1. monoclinic hafnium(IV) oxide (space group P2_1/c), H-Sc pair (H_{i}–Sc_{Hf}), charge 0, atom: Sc with 7 O at 2.10 to 2.21 Å and 1 H at 2.23 Å, part of the defect: PBEsol ΔSCF on r2SCAN geometries (remark: such values missed their lab check, which had only other elements) Sc 2p core-level binding energy shift relative to substitutional Sc on the Hf site in charge state -1 0.32 eV
2. bixbyite scandium sesquioxide, vacancy-vacancy pair (V_{Sc}–V_{O}), charge -3, on the Sc site with 6 O at 2.12 Å, atom: Sc with 5 O at 2.07 to 2.23 Å, 2.0 Å from the defect: PBEsol ΔSCF on r2SCAN geometries (remark: such values missed their lab check, which had only other elements; less sure, as charge may have moved towards the hole) scandium 2p core-electron binding energy minus its value at the same site in the defect-free lattice -1.67 eV, Sc 2p XPS chemical shift vs. the mean of all scandium sites in the defect-free crystal -1.69 eV